{"compound": "Mg-Y-Sc compound Mg₃Y₂Sc", "space_group": "P4/mmm", "method": "HSE06", "remark": "without LO-TO splitting", "top optical phonon [cm⁻¹]": 243}
{"compound": "W-Ni compound WNi₂", "space_group": "Immm", "system": "+2% biaxial strain in (001), no Poisson relaxation", "method": "PBEsol", "remark": "without LO-TO splitting", "top optical phonon [cm⁻¹]": 260}
{"compound": "lithium selenide (LiSe₂)", "space_group": "P2₁/c", "method": "r²SCAN", "remark": "without LO-TO splitting", "top optical phonon [cm⁻¹]": 355}
{"compound": "barium lanthanum bismuth oxide (Ba₂LaBiO₆)", "space_group": "C2/m", "system": "uniaxial [010] strain of -3%", "method": "r²SCAN", "remark": "without LO-TO splitting", "top optical phonon [cm⁻¹]": 659}
{"compound": "hafnium tantalum indium carbide (Hf₂TaInC)", "space_group": "P4/mmm", "method": "SG4", "remark": "without LO-TO splitting", "top optical phonon [cm⁻¹]": 691}
{"compound": "InBiO4", "space_group": "Cmmm", "system": "+1.5% biaxial strain in the (001) plane", "method": "r²SCAN", "remark": "without LO-TO splitting", "top optical phonon [cm⁻¹]": 657}
{"compound": "BaHSCl", "space_group": "P63mc", "method": "r²SCAN", "remark": "without LO-TO splitting", "top optical phonon [cm⁻¹]": 2712}
{"compound": "AgSbS", "space_group": "C2/m", "system": "pressure: 6 GPa", "method": "PET-MAD-S 1.6+D3(BJ) (machine-learned potential)", "remark": "without LO-TO splitting", "top optical phonon [cm⁻¹]": 296}
{"compound": "Cd2Al2Se3Te2", "space_group": "P-3m1", "system": "on the lattice of Mg2Al2Se3Te2", "method": "PET-OMAD-S+D3(BJ) (machine-learned potential)", "remark": "without LO-TO splitting", "top optical phonon [cm⁻¹]": 476}
{"compound": "ordered CdGeAs₀.₅P₁.₅", "space_group": "C2", "system": "uniaxial [100] strain of -2%", "method": "r²SCAN", "remark": "without LO-TO splitting", "top optical phonon [cm⁻¹]": 383}
{"compound": "MgIrZn2", "space_group": "P4/mmm", "method": "vdW-DF-cx", "remark": "without LO-TO splitting", "top optical phonon [cm⁻¹]": 317}
{"compound": "Pb₂HgO₂I₂", "space_group": "C2/m", "method": "LDA", "remark": "without LO-TO splitting", "top optical phonon [cm⁻¹]": 503}
{"compound": "strontium gold germanide (Sr₂Au₃Ge)", "space_group": "R3̄m", "method": "r²SCAN", "remark": "without LO-TO splitting", "top optical phonon [cm⁻¹]": 148}
{"compound": "Ti2NbSi2", "space_group": "P4/mbm", "system": "+1.5% uniaxial strain along [110]", "method": "HSE06", "remark": "without LO-TO splitting", "top optical phonon [cm⁻¹]": 472}
{"compound": "barium scandium bismuth oxide (Ba₂ScBiO₆)", "space_group": "R3̄", "method": "optPBE-vdW", "remark": "without LO-TO splitting", "top optical phonon [cm⁻¹]": 665}
{"compound": "CdLaYAl", "space_group": "F-43m", "method": "HSE06", "remark": "without LO-TO splitting", "top optical phonon [cm⁻¹]": 201}
{"compound": "Sr2CAs2ClBr", "space_group": "Cm", "system": "-1.5% uniaxial strain along [010]", "method": "SevenNet-0+D3(BJ) (machine-learned potential)", "remark": "doubtful: it relaxed to a cell whose proportions differ from the given one's by over 8%; without LO-TO splitting", "top optical phonon [cm⁻¹]": 1058}
{"compound": "ordered SnS₀.₂Se₀.₄Te₀.₄", "space_group": "R3m", "system": "constrained to the Ge₅SSe₂Te₂ lattice", "method": "PET-OMAD-S (machine-learned potential)", "remark": "without LO-TO splitting", "top optical phonon [cm⁻¹]": 235}
{"compound": "gold bismuth sulfide (AuBiS₂)", "space_group": "R3̄m", "method": "HSE06", "remark": "without LO-TO splitting", "top optical phonon [cm⁻¹]": 388}
{"compound": "BaNbP₂O₈", "space_group": "C2/m", "method": "PBEsol", "remark": "without LO-TO splitting", "top optical phonon [cm⁻¹]": 1155}
{"compound": "ScLaPt2Al2", "space_group": "P-3m1", "system": "at 8 GPa", "method": "MACE-MPA-0 (machine-learned potential)", "remark": "without LO-TO splitting", "top optical phonon [cm⁻¹]": 333}
{"compound": "InAlSb2", "space_group": "P3m1", "system": "-2.25% biaxial strain in the (0001) plane", "method": "r²SCAN", "remark": "without LO-TO splitting", "top optical phonon [cm⁻¹]": 316}
{"compound": "Nb-Ni compound NbNi₅", "space_group": "Cmmm", "method": "r²SCAN", "remark": "without LO-TO splitting", "top optical phonon [cm⁻¹]": 271}
{"compound": "Ti4Ni3Cu", "space_group": "Pmmm", "method": "PET-OMat-S (machine-learned potential)", "remark": "without LO-TO splitting", "top optical phonon [cm⁻¹]": 274}
{"compound": "ZnAl₂Se₄ (zinc aluminum selenide)", "space_group": "P4̄2m", "method": "PBEsol", "remark": "without LO-TO splitting", "top optical phonon [cm⁻¹]": 403}
{"compound": "GeSe2", "space_group": "I4/mcm", "method": "r²SCAN", "remark": "doubtful: differences from other cells or methods may come from unequal k-meshes, smearings or other settings; without LO-TO splitting", "top optical phonon [cm⁻¹]": 264}
{"compound": "Zr-Cu-Au-Al compound Zr₃Cu₂AuAl₃", "space_group": "P6̄2m", "method": "PBEsol", "remark": "without LO-TO splitting", "top optical phonon [cm⁻¹]": 338}
{"compound": "cesium silver tin chloride (CsAgSnCl₆)", "space_group": "P312", "method": "PBEsol", "remark": "without LO-TO splitting", "top optical phonon [cm⁻¹]": 289}
{"compound": "ordered Ga₀.₄In₀.₄Al₀.₂N", "space_group": "R3̄m", "system": "constrained to the Sc₂In₂AlN₅ lattice", "method": "r²SCAN", "remark": "without LO-TO splitting", "top optical phonon [cm⁻¹]": 618}
{"compound": "barium iron rhodium phosphide (BaFeRhP₂)", "space_group": "I4̄m2", "system": "under uniaxial strain of +1% in the [001] direction, other dimensions fixed", "method": "PBEsol", "remark": "without LO-TO splitting", "top optical phonon [cm⁻¹]": 402}
{"compound": "Au2Mg3", "space_group": "R-3m", "method": "r²SCAN", "remark": "without LO-TO splitting", "top optical phonon [cm⁻¹]": 254}
{"compound": "ordered Cd₀.₆Hg₀.₄Se", "space_group": "R3m", "system": "(101̄0) biaxial strain, ε = +1%", "method": "r²SCAN", "remark": "without LO-TO splitting", "top optical phonon [cm⁻¹]": 190}